Relaxed structures from a DFT study of the reaction N2H4(g) + H* → N2H3* + H2(g) (exchange with a surface group; the molecule's H atom bonds to the surface group's H atom, and the rest of the molecule stays on the surface) at a surface Al atom on H-covered AlN(0001); H on three top atoms in four

They can include metastable forms, forms that only their symmetry keeps from distorting, and reference structures, such as a clean host or a free molecule. Many lattices were held, and may come from another functional. Learned potentials proposed many of the starting structures, and made any amorphous part.

A slab (48 Al, 3 B, 9 F, 22 H and 50 N atoms), relaxed in r2SCAN+rVV10 with the first 45 atoms held:
132
Lattice="10.7519 0 0 -5.3759 9.3114 0 0 0 27.5" pbc="T T F"
F 3.006 1.156 6
F 8.248 2.026 6
F -0.502 3.026 6
F -2.37 4.259 6
F 2.872 5.129 6
F 4.874 6.13 6
F 3.006 7.363 6
F -2.504 8.233 6
F -0.502 9.234 6
B 3.584 0 6.457
B -1.792 3.104 6.457
B 3.584 6.208 6.457
H 8.96 0 6.987
H 0.896 1.552 6.987
H 6.272 1.552 6.987
H 3.584 3.104 6.987
H 0.896 4.656 6.987
H 6.272 4.656 6.987
H -1.792 6.208 6.987
H -4.48 7.76 6.987
H 0.896 7.76 6.987
N 3.584 0 7.997
N 8.96 0 7.997
N 0.896 1.552 7.997
N 6.272 1.552 7.997
N -1.792 3.104 7.997
N 3.584 3.104 7.997
N 0.896 4.656 7.997
N 6.272 4.656 7.997
N -1.792 6.208 7.997
N 3.584 6.208 7.997
N -4.48 7.76 7.997
N 0.896 7.76 7.997
Al 1.792 0 8.585
Al 7.168 0 8.585
Al -0.896 1.552 8.585
Al 4.48 1.552 8.585
Al 1.792 3.104 8.585
Al 7.168 3.104 8.585
Al -0.896 4.656 8.585
Al 4.48 4.656 8.585
Al -3.584 6.208 8.585
Al 1.792 6.208 8.585
Al -0.896 7.76 8.585
Al 4.48 7.76 8.585
N 7.172 0.005 10.459
N 9.857 1.546 10.468
N 4.484 1.554 10.477
N 1.791 3.103 10.461
N 7.164 3.106 10.467
N 4.488 4.649 10.467
N -0.895 4.66 10.468
N -3.585 6.207 10.462
N 1.784 6.208 10.471
N -0.898 7.755 10.475
N 4.485 7.768 10.467
N -3.591 9.31 10.477
Al 3.58 0 11.086
Al 8.965 0.001 11.1
Al 0.887 1.551 11.091
Al 6.281 1.559 11.092
Al 3.586 3.107 11.083
Al 8.959 3.102 11.087
Al 0.889 4.654 11.087
Al 6.277 4.652 11.099
Al -1.794 6.2 11.092
Al 3.591 6.209 11.068
Al 0.896 7.768 11.077
Al 6.268 7.755 11.096
N 0.896 7.778 12.945
N 3.576 0.001 13.004
N 0.884 1.556 12.966
N 6.286 1.562 12.965
N -1.791 3.102 12.976
N 3.583 3.107 12.956
N 0.892 4.652 12.963
N 6.28 4.654 12.975
N -1.794 6.195 12.969
N 3.591 6.207 12.952
N 6.266 7.749 12.974
N 3.588 9.308 12.976
Al 1.79 6.222 13.517
Al 1.746 -0.001 13.569
Al 7.175 0.011 13.599
Al 4.505 1.58 13.551
Al 9.847 1.552 13.623
Al 1.793 3.097 13.574
Al 7.178 3.109 13.628
Al -0.9 4.646 13.604
Al 4.49 4.653 13.573
Al 7.17 6.202 13.62
Al -0.883 7.729 13.552
Al 4.478 7.756 13.603
N 4.487 1.558 15.447
N 1.8 3.113 15.448
N 1.777 6.243 15.376
N -0.893 7.757 15.45
N 1.768 0.002 15.47
N 7.167 0.01 15.46
N 9.857 1.534 15.495
N 7.174 3.111 15.503
N 4.47 4.644 15.452
N -0.863 4.661 15.496
N -3.568 6.205 15.486
N 4.47 7.722 15.493
Al 3.574 0.002 15.693
Al 0.939 4.687 15.946
Al 3.549 6.173 15.948
Al 0.885 1.572 16.148
Al 3.592 3.091 16.086
Al 0.9 7.789 16.071
Al 6.291 1.551 16.161
Al -1.78 3.096 16.173
Al 6.272 4.662 16.155
Al -1.79 6.201 16.159
Al 6.27 7.733 16.164
Al 3.574 9.297 16.154
H 6.164 1.474 17.743
H 1.004 1.691 17.738
H 3.539 3.116 17.698
H 6.106 4.747 17.741
H -1.671 6.257 17.748
H 0.943 7.637 17.678
H 3.518 9.144 17.743
H -1.694 3.149 17.761
H -4.489 7.784 17.752
N 1.695 4.928 17.861
N 2.851 5.85 17.866
H 2.087 4.004 18.119
H 2.462 6.767 18.145
H 1.03 5.234 18.574
H 3.525 5.53 18.567

A slab (48 Al, 3 B, 9 F, 22 H and 50 N atoms), relaxed in r2SCAN+rVV10 with the first 45 atoms held:
132
Lattice="10.7519 0 0 -5.3759 9.3114 0 0 0 27.5" pbc="T T F"
F 3.006 1.156 6
F 8.248 2.026 6
F -0.502 3.026 6
F -2.37 4.259 6
F 2.872 5.129 6
F 4.874 6.13 6
F 3.006 7.363 6
F -2.504 8.233 6
F -0.502 9.234 6
B 3.584 0 6.457
B -1.792 3.104 6.457
B 3.584 6.208 6.457
H 8.96 0 6.987
H 0.896 1.552 6.987
H 6.272 1.552 6.987
H 3.584 3.104 6.987
H 0.896 4.656 6.987
H 6.272 4.656 6.987
H -1.792 6.208 6.987
H -4.48 7.76 6.987
H 0.896 7.76 6.987
N 3.584 0 7.997
N 8.96 0 7.997
N 0.896 1.552 7.997
N 6.272 1.552 7.997
N -1.792 3.104 7.997
N 3.584 3.104 7.997
N 0.896 4.656 7.997
N 6.272 4.656 7.997
N -1.792 6.208 7.997
N 3.584 6.208 7.997
N -4.48 7.76 7.997
N 0.896 7.76 7.997
Al 1.792 0 8.585
Al 7.168 0 8.585
Al -0.896 1.552 8.585
Al 4.48 1.552 8.585
Al 1.792 3.104 8.585
Al 7.168 3.104 8.585
Al -0.896 4.656 8.585
Al 4.48 4.656 8.585
Al -3.584 6.208 8.585
Al 1.792 6.208 8.585
Al -0.896 7.76 8.585
Al 4.48 7.76 8.585
N 7.167 0.006 10.465
N 9.85 1.546 10.466
N 4.487 1.555 10.472
N 1.789 3.101 10.462
N 7.164 3.1 10.472
N -0.898 4.662 10.467
N 4.49 4.652 10.468
N -3.579 6.206 10.463
N 1.784 6.213 10.467
N -0.896 7.755 10.478
N 4.486 7.773 10.467
N -3.585 9.305 10.472
Al 3.587 0.003 11.089
Al 8.958 0.003 11.102
Al 0.881 1.537 11.073
Al 6.274 1.558 11.108
Al -1.791 3.105 11.093
Al 3.591 3.103 11.074
Al 0.885 4.662 11.077
Al 6.284 4.651 11.094
Al -1.789 6.204 11.105
Al 3.588 6.215 11.063
Al 0.894 7.768 11.089
Al 6.272 7.753 11.094
N 0.872 1.524 12.936
N 3.583 3.107 12.944
N 0.89 4.66 12.945
N 3.59 6.217 12.946
N 3.588 0.011 13.002
N 8.95 0 12.981
N 6.267 1.561 12.995
N -1.784 3.108 12.987
N 6.291 4.652 12.967
N -1.783 6.2 12.99
N 6.274 7.743 12.971
N 0.894 7.775 12.962
Al 1.77 3.08 13.486
Al 4.495 4.661 13.532
Al 1.79 6.218 13.532
Al 7.164 0.008 13.623
Al 9.846 1.548 13.618
Al 4.481 1.588 13.598
Al 7.181 3.107 13.632
Al -0.882 4.651 13.632
Al -3.575 6.198 13.62
Al -0.885 7.747 13.588
Al 4.482 7.766 13.591
Al -3.609 9.302 13.565
N 1.744 3.043 15.317
N 4.483 4.663 15.398
N 1.799 6.223 15.4
N 7.145 0.011 15.494
N 9.855 1.53 15.495
N 4.42 1.627 15.54
N 7.181 3.104 15.512
N -0.815 4.661 15.54
N -3.564 6.186 15.491
N 4.484 7.748 15.48
N -0.89 7.779 15.483
N -3.598 9.289 15.456
Al 3.566 0.014 15.842
Al 3.585 6.206 15.937
Al 3.462 3.224 15.986
Al 1.027 4.625 15.983
Al 0.891 1.541 16.083
Al 6.267 4.647 16.124
Al 6.28 7.728 16.143
Al 0.91 7.757 16.116
Al 6.269 1.568 16.181
Al -1.765 3.096 16.185
Al -1.775 6.2 16.176
Al 3.57 9.305 16.164
N 2.504 4.347 17.453
H 1.181 1.701 17.663
H 5.992 4.66 17.713
H 0.954 7.55 17.711
H -4.45 7.79 17.737
H 6.096 1.49 17.768
H -1.715 3.113 17.775
N 3.225 5.588 17.791
H -1.755 6.284 17.763
H 3.56 9.181 17.752
H 3.898 0.02 17.923
H -2.228 9.176 17.907
H 2.226 3.88 18.317
H 4.076 5.37 18.317
H 2.622 6.215 18.332

A slab (48 Al, 3 B, 9 F, 22 H and 50 N atoms), relaxed in r2SCAN+rVV10 with the first 45 atoms held:
132
Lattice="10.7519 0 0 -5.3759 9.3114 0 0 0 27.5" pbc="T T F"
F 3.006 1.156 6
F 8.248 2.026 6
F -0.502 3.026 6
F -2.37 4.259 6
F 2.872 5.129 6
F 4.874 6.13 6
F 3.006 7.363 6
F -2.504 8.233 6
F -0.502 9.234 6
B 3.584 0 6.457
B -1.792 3.104 6.457
B 3.584 6.208 6.457
H 8.96 0 6.987
H 0.896 1.552 6.987
H 6.272 1.552 6.987
H 3.584 3.104 6.987
H 0.896 4.656 6.987
H 6.272 4.656 6.987
H -1.792 6.208 6.987
H -4.48 7.76 6.987
H 0.896 7.76 6.987
N 3.584 0 7.997
N 8.96 0 7.997
N 0.896 1.552 7.997
N 6.272 1.552 7.997
N -1.792 3.104 7.997
N 3.584 3.104 7.997
N 0.896 4.656 7.997
N 6.272 4.656 7.997
N -1.792 6.208 7.997
N 3.584 6.208 7.997
N -4.48 7.76 7.997
N 0.896 7.76 7.997
Al 1.792 0 8.585
Al 7.168 0 8.585
Al -0.896 1.552 8.585
Al 4.48 1.552 8.585
Al 1.792 3.104 8.585
Al 7.168 3.104 8.585
Al -0.896 4.656 8.585
Al 4.48 4.656 8.585
Al -3.584 6.208 8.585
Al 1.792 6.208 8.585
Al -0.896 7.76 8.585
Al 4.48 7.76 8.585
N 9.856 1.547 10.477
N 4.484 1.56 10.471
N 1.792 3.106 10.461
N 7.165 3.108 10.476
N -0.893 4.663 10.478
N 4.484 4.653 10.468
N -3.584 6.209 10.463
N 1.787 6.209 10.469
N -0.89 7.751 10.467
N 4.485 7.763 10.467
N -3.593 9.308 10.468
N 1.794 9.305 10.459
Al 0.898 1.55 11.082
Al 6.279 1.548 11.077
Al -1.79 3.108 11.086
Al 3.587 3.111 11.088
Al 0.9 4.664 11.092
Al 6.267 4.662 11.094
Al -1.794 6.214 11.097
Al 3.584 6.21 11.087
Al 0.895 7.754 11.1
Al 6.267 7.757 11.099
Al -1.792 9.305 11.067
Al 3.586 9.301 11.092
N 6.288 1.543 12.945
N 0.9 1.553 12.955
N -1.787 3.111 13.003
N 3.583 3.109 12.965
N 0.906 4.664 12.968
N 6.263 4.664 12.971
N -1.798 6.219 12.976
N 3.583 6.209 12.976
N 0.892 7.757 12.977
N 6.268 7.754 12.975
N -1.792 9.305 12.951
N 3.586 9.295 12.966
Al 4.495 1.547 13.519
Al 9.869 1.517 13.549
Al 1.786 3.107 13.576
Al 7.136 3.107 13.551
Al -0.873 4.697 13.57
Al 4.474 4.665 13.604
Al 1.798 6.216 13.623
Al 7.163 6.21 13.622
Al 4.482 7.75 13.628
Al -0.896 7.763 13.606
Al -3.587 9.306 13.568
Al 1.799 9.3 13.601
N 1.794 0.018 15.442
N 9.858 1.545 15.443
N 4.518 1.551 15.379
N 7.165 3.102 15.449
N 1.792 3.097 15.454
N 4.466 4.624 15.494
N -0.884 4.677 15.47
N 1.781 6.215 15.493
N 7.156 6.196 15.49
N -0.92 7.786 15.499
N 4.487 7.754 15.505
N 1.802 9.306 15.462
Al -1.785 3.112 15.691
Al 3.579 3.055 15.949
Al 3.582 0.051 15.952
Al 6.297 1.53 16.073
Al 0.881 1.555 16.082
Al -4.469 7.765 16.149
Al 0.915 4.662 16.155
Al 6.263 4.655 16.155
Al -1.814 6.223 16.168
Al 3.574 6.202 16.172
Al 0.894 7.771 16.161
Al 3.576 9.298 16.16
H 8.948 0.136 17.741
H 0.925 1.551 17.694
H 6.147 1.588 17.68
H 0.938 4.521 17.743
H 6.229 4.5 17.743
H -4.294 7.893 17.735
H 0.81 7.87 17.749
H 3.589 6.096 17.76
H -1.781 6.199 17.757
N 3.404 0.833 17.864
N 3.646 2.291 17.868
H 2.4 0.726 18.104
H 4.644 2.39 18.128
H 3.979 0.402 18.592
H 3.054 2.722 18.581

A slab (48 Al, 3 B, 9 F, 20 H and 50 N atoms), relaxed in r2SCAN+rVV10 with the first 45 atoms held:
130
Lattice="10.7519 0 0 -5.3759 9.3114 0 0 0 27.5" pbc="T T F"
F 3.006 1.156 6
F 8.248 2.026 6
F -0.502 3.026 6
F -2.37 4.259 6
F 2.872 5.129 6
F 4.874 6.13 6
F 3.006 7.363 6
F -2.504 8.233 6
F -0.502 9.234 6
B 3.584 0 6.457
B -1.792 3.104 6.457
B 3.584 6.208 6.457
H 8.96 0 6.987
H 0.896 1.552 6.987
H 6.272 1.552 6.987
H 3.584 3.104 6.987
H 0.896 4.656 6.987
H 6.272 4.656 6.987
H -1.792 6.208 6.987
H -4.48 7.76 6.987
H 0.896 7.76 6.987
N 3.584 0 7.997
N 8.96 0 7.997
N 0.896 1.552 7.997
N 6.272 1.552 7.997
N -1.792 3.104 7.997
N 3.584 3.104 7.997
N 0.896 4.656 7.997
N 6.272 4.656 7.997
N -1.792 6.208 7.997
N 3.584 6.208 7.997
N -4.48 7.76 7.997
N 0.896 7.76 7.997
Al 1.792 0 8.585
Al 7.168 0 8.585
Al -0.896 1.552 8.585
Al 4.48 1.552 8.585
Al 1.792 3.104 8.585
Al 7.168 3.104 8.585
Al -0.896 4.656 8.585
Al 4.48 4.656 8.585
Al -3.584 6.208 8.585
Al 1.792 6.208 8.585
Al -0.896 7.76 8.585
Al 4.48 7.76 8.585
N 7.167 0.005 10.464
N 9.85 1.546 10.465
N 4.486 1.553 10.476
N 1.789 3.101 10.462
N 7.164 3.101 10.472
N -0.898 4.662 10.466
N 4.49 4.652 10.467
N -3.579 6.206 10.462
N 1.784 6.212 10.467
N -0.897 7.756 10.481
N 4.486 7.772 10.467
N -3.584 9.304 10.475
Al 3.586 0.002 11.097
Al 8.959 0.003 11.101
Al 0.881 1.538 11.072
Al 6.276 1.558 11.106
Al -1.791 3.105 11.093
Al 3.59 3.105 11.072
Al 0.885 4.662 11.078
Al 6.283 4.651 11.095
Al -1.79 6.202 11.104
Al 3.588 6.214 11.062
Al 0.896 7.767 11.088
Al 6.271 7.751 11.093
N 0.87 1.526 12.934
N 3.583 3.111 12.94
N 0.89 4.659 12.945
N 3.589 6.216 12.943
N 3.587 0.011 13.027
N 8.95 0.001 12.98
N 6.271 1.562 12.991
N -1.784 3.109 12.986
N 6.291 4.652 12.967
N -1.784 6.197 12.988
N 6.271 7.74 12.969
N 0.897 7.774 12.96
Al 1.77 3.08 13.489
Al 4.495 4.663 13.534
Al 1.792 6.216 13.534
Al 7.165 0.008 13.625
Al 9.844 1.549 13.62
Al 4.491 1.603 13.59
Al 7.183 3.108 13.632
Al -0.882 4.649 13.635
Al -3.576 6.197 13.624
Al -0.876 7.733 13.582
Al 4.479 7.765 13.592
Al -3.627 9.301 13.562
N 1.747 3.041 15.318
N 4.484 4.662 15.399
N 1.8 6.222 15.4
N 7.143 0.012 15.494
N 9.856 1.531 15.495
N 4.425 1.631 15.537
N 7.183 3.105 15.507
N -0.814 4.661 15.542
N -3.563 6.187 15.492
N 4.482 7.748 15.475
N -0.885 7.772 15.482
N -3.607 9.286 15.457
Al 3.568 0.015 15.722
Al 3.586 6.206 15.942
Al 3.462 3.226 15.995
Al 1.029 4.624 15.987
Al 0.89 1.543 16.096
Al 6.269 4.646 16.126
Al 0.915 7.757 16.126
Al 6.275 1.57 16.192
Al -1.765 3.096 16.187
Al -1.777 6.199 16.188
Al 6.275 7.723 16.158
Al 3.57 9.304 16.162
N 2.503 4.347 17.455
H 1.173 1.716 17.672
H 5.998 4.65 17.714
H 0.974 7.535 17.716
H 6.253 7.755 17.747
H 3.558 9.184 17.749
H 6.124 1.524 17.776
H -1.722 3.115 17.775
N 3.222 5.589 17.794
H -1.754 6.276 17.773
H 2.225 3.878 18.318
H 4.07 5.374 18.327
H 2.615 6.216 18.328
